Simulation summary

When a defect pair of F at an interstitial site and Nb incorporated on the Hf sublattice in monoclinic hafnia (charge +1, spin 1/2, about C1 symmetry, nucleus: Nb with 7 O at 1.90 to 2.28 Å, part of the defect, 3.88 Å from the atom with the most spin) is calculated with PBEsol on HSE06 geometries (remark: transition-metal guests' couplings missed their lab check), the ⁹³Nb isotropic hyperfine coupling constant is 0.92 MHz and the dipolar ⁹³Nb hyperfine coupling T (A∥ = A_iso + 2T) is 0.31 MHz.